| Crystal | Space group | Case | Functional | Remark | WF [eV] |
|---|---|---|---|---|---|
| TiBi2 | I4/mcm | (101) surface, 8.9 Å film | optB86b-vdW | - | 4.18 |
| Ba2As | - | (100) film, about 10 Å thick | HISS+SOC | doubtful: this k-mesh is coarse for a metal | 2.11 |
| Y₅RuIr₄(101) surface | #123 | 13.3 Å thick film | HSE06 hybrid DFT | - | 3.28 |
| Y₃PtIn₃Sn₂ | - | film, in (10-10) orientation,, thickness ≈ 13 Å, indices referred to the ordered cell, Si substituted for the outermost Sn | DFT (PBEsol) | - | 3.32 |
| NbMo₄ | - | film, in (010) orientation,, around 9 Å thick, {110} surface in the parent cubic setting, substitutional W on the outermost Mo sites | r2SCAN meta-GGA | - | 4.83 |
| PtAl4Ge | P4/mmm | (101) surface, 3.4 Å film | r2SCAN+SOC | - | 4.12 |
| SrPtO₃(110) surface | #63 | 6.1 Å thick film | DFT (PBEsol) | - | 4.31 |
| HfAl | - | film, in (110) orientation,, ~12 Å thick | r2SCAN+rVV10 | - | 3.29 |
| Ti3Co2Cu3 | P-62m | (10-10) surface, 16.8 Å film | WC | - | 3.62 |
| Mg₃Pd₂Ag₃(10-10) surface | #189 | 18.8 Å thick film | r2SCAN+SOC | - | 4.02 |
| Ca₂Ru₃O₈(110) surface | #12 | 9.9 Å thick film | r2SCAN meta-GGA | - | 4.41 |
| CaCu₂Al(10-10) surface | #194 | 3.6 Å thick film | DFT-LDA | - | 2.74 |
| Nb₆Mo₅Ge(001) surface | #71 | 6.8 Å thick film | HSE03 | - | 4.86 |
| La₃CoAl₃Si₂(10-10) surface | #189 | 12.2 Å thick film | r2SCAN meta-GGA | - | 2.63 |
| In₃Se₂S₂(010) surface | #12 | 9.6 Å thick film | DFT (PBEsol) | - | 4.71 |
| CoAl₃(0001) surface | #194 | 3.7 Å thick film | DFT (PBEsol) | - | 3.80 |